DFT results

ωB97M-V/SMD//B3LYP-D4 predicts that the aqueous-phase oxidation of Si(OH)$_3$-GeH$_3$ (a cluster representing SiGe) at the Si-Ge bond by the ClO⁻ ion (3 further explicit waters, etchant at 1 mol/L, one-step oxidation) (remark: this method missed its lab check) has an electronic energy of the reactant complex relative to the separated reactants of -55.3 kJ/mol, an electronic energy of the transition state relative to the separated reactants (Si-O forms, Ge-O forms, Si-Ge breaks and O-Cl breaks) of -40.6 kJ/mol and an electronic energy of the product complex relative to the separated reactants of -529.7 kJ/mol.

ωB97M-V/SMD//B3LYP-D4 gives the breaking of the In-N bond in a cluster model of InN, InF$_2$(H$_2$O)-NHIn(OH)$_2$(H$_2$O), on reaction with OH⁻ in the aqueous phase (3 further explicit waters, etchant at 1 mol/L, hydrolysis) (remark: this method missed its lab check; includes the metal's uptake of water; the metal may hold too few waters; forms with a further bridge, which can be much lower, were left out) an electronic energy of the reactant complex relative to the separated reactants of -165.8 kJ/mol, an electronic energy of the transition state relative to the separated reactants (In-N breaks) of -103.3 kJ/mol and an electronic energy of the product complex relative to the separated reactants of -164.2 kJ/mol.

ωB97M-V/SMD//B3LYP-D4 predicts that the aqueous cleavage of the Si-Ge bond of Si(OH)2-Ge on an edge of a ten-atom cage cut from silicon and capped with H, as on a (100) face, with Si elsewhere (a cluster model of SiGe) by HF (3 further explicit waters, etchant at 1 mol/L, associative path) (remark: this method missed its lab check) has an electronic energy of the reactant complex relative to the separated reactants of -39.5 kJ/mol, an electronic energy of the first transition state relative to the separated reactants (Si-F forms and H transfer) of -7.8 kJ/mol, an electronic energy of the first intermediate relative to the separated reactants (adduct) of -25.0 kJ/mol, an electronic energy of the second transition state relative to the separated reactants (Si-Ge breaks) of -25.0 kJ/mol, an electronic energy of the second intermediate relative to the separated reactants (with the bond broken and a new group on the center) of -33.6 kJ/mol and an electronic energy of the third transition state relative to the separated reactants (2 H transfers) of -7.7 kJ/mol.

ωB97M-V/SMD//B3LYP-D4 predicts that the aqueous cleavage of the Si-Si bond of SiH2F-SiH3 (a cluster model of silicon) by acid hydrolysis with H3O⁺ (3 further explicit waters, etchant at 1 mol/L, associative path) (remark: this method missed its lab check; probably too high, as the hydronium must stay beside the bond) has an electronic energy of the reactant complex relative to the separated reactants of -23.9 kJ/mol, an electronic energy of the intermediate relative to the separated reactants (adduct) of -17.0 kJ/mol, an electronic energy of the second transition state relative to the separated reactants (Si-Si breaks and 2 H transfers) of 89.7 kJ/mol and an electronic energy of the product complex relative to the separated reactants of -116.3 kJ/mol.

ωB97M-V/SMD//B3LYP-D4 predicts that the cleavage of the Si-N bond in Si(OH)F$_2$-NHSiH$_3$ (Si3N4 cluster model) by aqueous F⁻ in the presence of NH$_4$⁺ (3 further explicit waters, etchant at 1 mol/L, its parts already together, associative path) (remark: this method missed its lab check) has an electronic energy of the reactant complex relative to the separated reactants of -46.6 kJ/mol, an electronic energy of the first transition state relative to the separated reactants (Si-F forms) of -45.8 kJ/mol, an electronic energy of the first intermediate relative to the separated reactants (adduct) of -87.5 kJ/mol, an electronic energy of the second transition state relative to the separated reactants (2 H transfers) of -26.3 kJ/mol, an electronic energy of the second intermediate relative to the separated reactants (adduct) of -51.3 kJ/mol and an electronic energy of the third transition state relative to the separated reactants (H transfer) of -44.9 kJ/mol.

ωB97M-V/SMD//B3LYP-D4 gives H$_3$O⁺-assisted cleavage of the Ga–N bond by HF in water for the GaF$_2$(H$_2$O)-NHGa(OH)$_2$(H$_2$O) cluster model of GaN (3 further explicit waters, etchant at 1 mol/L, its parts already together, a path on which the metal first binds the new group) (remark: this method missed its lab check; includes the metal's uptake of water; the metal may hold too few waters; forms with a further bridge, which can be much lower, were left out) an electronic energy of the reactant complex relative to the separated reactants of -138.1 kJ/mol, an electronic energy of the first transition state relative to the separated reactants (Ga-F forms and H transfer) of -121.7 kJ/mol, an electronic energy of the intermediate relative to the separated reactants (with the bond whole and a new group other than water on the metal) of -155.2 kJ/mol, an electronic energy of the second transition state relative to the separated reactants (Ga-N breaks and H transfer) of -85.4 kJ/mol and an electronic energy of the product complex relative to the separated reactants of -178.2 kJ/mol.

ωB97M-V/SMD//B3LYP-D4 predicts that the aqueous cleavage of the Si-H bond of SiH2(CH3)-H (a cluster model of hydrogen-rich SiC or SiCO) by water (3 further explicit waters, in pure water, direct path with no adduct) (remark: this method missed its lab check) has an electronic energy of the reactant complex relative to the separated reactants of -13.2 kJ/mol, an electronic energy of the transition state relative to the separated reactants (Si-O forms, Si-H breaks and 4 H transfers) of 104.7 kJ/mol and an electronic energy of the product complex relative to the separated reactants of -63.1 kJ/mol.

ωB97M-V/SMD//B3LYP-D4 predicts that the aqueous cleavage of the Si-Sb bond of SiF3-SbH2 (a cluster model of antimony-doped silicon) by water (3 further explicit waters, in pure water, associative path) (remark: this method missed its lab check) has an electronic energy of the reactant complex relative to the separated reactants of -18.7 kJ/mol, an electronic energy of the first transition state relative to the separated reactants (Si-O forms and H transfer) of 11.8 kJ/mol, an electronic energy of the first intermediate relative to the separated reactants (adduct) of -37.5 kJ/mol, an electronic energy of the second transition state relative to the separated reactants (Si-Sb breaks) of 16.4 kJ/mol, an electronic energy of the second intermediate relative to the separated reactants (with the bond broken and a new group on the center) of 7.7 kJ/mol and an electronic energy of the third transition state relative to the separated reactants (3 H transfers) of 20.6 kJ/mol.